Calculated properties

Ba8Ca (I4/mmm, no. 139), (100)-oriented surface, d_slab = 6.4 Å by vdW-DF-cx → workfunction 0.56 eV